Q: What does rev-vdW-DF2 give for rhombohedral Ba₂AsPS₆ in R3?
A: The lowest Γ-point phonon frequency excluding acoustic modes (imaginary reported as negative) is -63.94 cm-1.